DFT results

We ran r²SCAN on MnMg2CaSe4 (No. 69) and found that its largest spin moment on one atom is 4.483 μB.
We ran r²SCAN on a (100) film of LaVO3 (about 8 Å thick, with Se for the outermost O) and found that its largest spin moment on one atom is 1.593 μB.
We ran r²SCAN on Cs4RhO4 (I4/m) (remark: not the ground state) and found that its largest spin moment on one atom is 1.479 μB.
When a (110) slab of Bi2MnMgS4Br2 (No. 12) (11.1 Å film) is calculated with PBEsol+U (remark: not the ground state), the largest spin moment on one atom is 4.566 μB.
When VZr2Hf2S10 (No. 156) is calculated with r2SCAN+D3(BJ), the largest spin moment on one atom is 1.352 μB.
We ran r²SCAN on Er2Ba3O5Cl2 (No. 139) and found that its largest spin moment on one atom is 2.923 μB.
We ran HSEsol on a (11-20) slab of AlRuSrO6 (No. 149) (5.0 Å film) and found that its largest spin moment on one atom is 0.421 μB.
When S-site Sb (site 2 of 3) in CaPS3 (No. 14) (1 in 24) is calculated with LDA (remark: doubtful: differences from other cells or methods may come from unequal k-meshes, smearings or other settings), the largest spin moment on one atom is 0.716 μB.
We ran r²SCAN on a (001) slab of americium diiodide (No. 14) (15.2 Å film) and found that its largest spin moment on one atom is 6.915 μB.
When a (110) slab of cobaltous chromate (No. 63) (4.5 Å film) is calculated with HSE12s, the largest spin moment on one atom is 2.744 μB.
When a (110) slab of AlGaFe (No. 107) (10.7 Å film) is calculated with HSE06, the largest spin moment on one atom is 2.698 μB.
When a neutral vanadium-on-Mn antisite in a sheet of Mn3VTe8 (36-atom cell) is calculated with PBEsol, the largest spin moment on one atom is 2.839 μB.
When PtCoSr2O6 (No. 87) is calculated with HISS, the largest spin moment on one atom is 2.424 μB.
When Sr2CrNbO6 (C2/m) is calculated with r2SCAN+rVV10 (remark: not the ground state), the largest spin moment on one atom is 2.482 μB.
We ran MVS on VTeI (No. 11) and found that its largest spin moment on one atom is 2.089 μB.
We ran r²SCAN on Nb-site Mo in gallium orthoniobate (No. 82) (1 in 4) (remark: doubtful: two programs disagree under PBEsol) and found that its largest spin moment on one atom is 0.723 μB.
We ran optPBE-vdW on KCr5Se8 (C2/m) and found that its largest spin moment on one atom is 2.989 μB.
When Ni2LiIO6 (No. 146) is calculated with PBEsol+SOC, the largest spin moment on one atom is 1.414 μB and the largest orbital moment on one atom, in size is 0.134 μB.
When purpurite (manganese(III) orthophosphate) is calculated with r²SCAN (remark: not the ground state), the largest spin moment on one atom is 3.432 μB.
We ran HSE06 on a (010) slab of TiMn2S4 (No. 8) (8.0 Å film) and found that its largest spin moment on one atom is 4.181 μB.
When a (110) slab of NiTeO4 (No. 74) (6.4 Å film) is calculated with r²SCAN (remark: not the ground state), the largest spin moment on one atom is 0.887 μB.
We ran PBEsol on PbY15Ca8O32 (No. 166) and found that its largest spin moment on one atom is 0.188 μB.
We ran HSE06 on a (100) slab of europium hydride bromide (No. 129) (10.1 Å film) and found that its largest spin moment on one atom is 6.731 μB.
When a (11-20) slab of Mn2PbCl6 (No. 162) (9.7 Å film) is calculated with HISS (remark: doubtful: the result may have an error that comes from the set-up or the analysis), the largest spin moment on one atom is 4.643 μB.